DFT results

crystal  symmetry  case  functional  density of states within about 0.4 eV of the Fermi level [states/eV per atom]
HfScB4  Immm  -  DFT-LDA  0.195
WTiSiGe  Pmm2  Nb substituting for W, 1 in 8  r2SCAN meta-GGA  0.429